NaCu2VSe4 [P-42m] was studied in DFT-r2SCAN, where its energy of formation equals -0.74 eV/atom.

Lu2AsO2 [I4/mmm, No. 139] was studied in SOGGA, where its energy of formation equals -2.64 eV/atom.

ZnHgSSe [R3m, No. 160] was studied in SCAN (remark: doubtful: it includes the strain energy of another functional's geometry), where its energy of formation equals -0.47 eV/atom.

C3H20N4S10 [Fmm2] was studied in SevenNet-l3i5+D3(BJ) (machine-learned potential), where its energy of formation equals -0.24 eV/atom.